HNEt2 adsorbed on hydroxylated monoclinic HfO2(-111), with 2.3 terminal OH and 2.3 bridging OH per nm², molecular adsorption, coverage 0.76 nm⁻²; RPBE-D3//r²SCAN+rVV10 (remark: not checked against measurements); ΔE_ads (negative means binding): -1.37 eV
CH3CCH adsorbed on Si-terminated CoSi2(111); RPBE//rev-vdW-DF2 (remark: the same calculation in rev-vdW-DF2 missed its lab check); binding energy to the surface (negative if bound): -1.51 eV; formation energy w.r.t. CH4(g) + H2(g): 3.46 eV